Computed values

Formula, Case, Theory, Remark, "Ir 4f7/2 BE (vs. EF, one-point calibration to experiment) [eV]", Ir 4f7/2 chemical shift referenced to the substrate's own Ir 4f7/2 line [eV]
pristine iridium (111) substrate, "surface Ir atom (bonded to 9 Ir, and to C of the adsorbate; 0.1 Å above the adsorbate-free surface's top heavy atom; one of 3 alike) beside intact adsorbed Pt(MeCp)Me3, coverage 0.98 per nm²", RPBE ΔSCF on r²SCAN+rVV10 geometries, "its lab check passed, but had no case like this", 60.50, -0.31